Calculated properties

Formula	Space group	System	Theory	Remark	Surface formation energy [J m-2]
Al1 Cu2 La1 Mg1	I-4m2, tetragonal	(100) facet, film thickness 8.3 Å	LDA	doubtful: it includes the strain energy of another functional's geometry	1.20
Sr2PtSn6	P-3m1	(0001) surface, 6.0 Å film	PBEsol	-	0.67
Au4 La3 Sn2	C2/m, monoclinic	(010) facet, film thickness 4.7 Å	HSE06	doubtful: it includes the strain energy of another functional's geometry	1.01
PtAuAg2	R-3m	(11-20) surface, 4.2 Å film	optB88-vdW	doubtful: it includes the strain energy of another functional's geometry	1.58
lithium azide (LiN$_3$)	R-3m, rhombohedral	(11-20) facet, film thickness 6.5 Å	MACE-MPA-0 (machine-learned potential)	-	0.27
Au1 Ba1 Sc1 Te3	P2$_1$/m, monoclinic	(001) facet, film thickness 9.6 Å	PBEsol	-	0.30
BaTeSe	Imm2	(100) surface, 8.7 Å film	MS-B86bl	doubtful: it includes the strain energy of another functional's geometry	0.37
Nb4GaC2P	P-6m2	(11-20) surface, 6.4 Å film	PET-OMAD-S (machine-learned potential)	-	2.51
Al5P3AsSb	R3m	(11-20) surface, 6.0 Å film	HSE06	-	0.84
Sn1 Ti1 Zr1	P-62m, hexagonal	(10-10) facet, film thickness 6.4 Å	PET-MAD-S 1.6 (machine-learned potential)	-	1.93
gadolinium(III) telluride (Gd$_2$Te$_3$)	Pnma, orthorhombic	(001) facet, film thickness 11.6 Å	LDA+U	doubtful: it includes the strain energy of another functional's geometry	0.88
Co1 Ni2 Zn1	I4/mmm, tetragonal	(100) facet, film thickness 7.1 Å	HSE12	doubtful: it includes the strain energy of another functional's geometry	1.10
Cu1 Ir1	P4/nmm, tetragonal	(001) facet, film thickness 14.0 Å	PET-OMat-S (machine-learned potential)	-	3.21
Ba2 O1 P2 Sr2	I4/mmm, tetragonal	(100) facet, film thickness 12.1 Å	PBEsol	-	0.82
Ca1 Rh1 Sb2	P4/nmm, tetragonal	(100) facet, film thickness 10.8 Å	LDA	doubtful: it includes the strain energy of another functional's geometry	0.90
Fe1 Li1 O6 Sn2	C2/c, monoclinic	(001) facet, film thickness 11.0 Å	HSE06	not the ground state	1.10
Ce1 Ir1 Sb1	Pnma, orthorhombic	(010) facet, film thickness 6.8 Å	MS-B86bl	doubtful: it includes the strain energy of another functional's geometry	1.17
scandium(III) selenide (Sc$_2$Se$_3$)	Fddd, orthorhombic	(001) facet, film thickness 17.1 Å	PBEsol	-	0.50
PdZrSb2	P4/nmm	(100) surface, 4.2 Å film	HSE06	doubtful: it includes the strain energy of another functional's geometry	0.76
Nb1 Ni2	I4/mmm, tetragonal	(001) facet, film thickness 15.6 Å	r2SCAN+rVV10	doubtful: it includes the strain energy of another functional's geometry	2.88
F6 Na2 Th1	P-31m, trigonal	(11-20) facet, film thickness 8.4 Å	PET-MAD-S 1.6 (machine-learned potential)	-	0.55
Ge1 Pd1 Zr1	Pnma, orthorhombic	(001) facet, film thickness 3.8 Å	r²SCAN	-	2.02
Ba1 O5 Rh1 Sr2	Immm, orthorhombic	(010) facet, film thickness 11.9 Å	HSE06	doubtful: it includes the strain energy of another functional's geometry	1.23
rock salt tin telluride	-	(11-20) facet, film thickness 17.8 Å	PBEsol	-	0.35